{"formula": "diamond cubic silicon (111)", "sg": "Fd-3m", "case": "6.3 Å film, hydrogen-capped", "xc": "DFT (r2SCAN)", "VBM depth below vacuum [eV]": 5.05}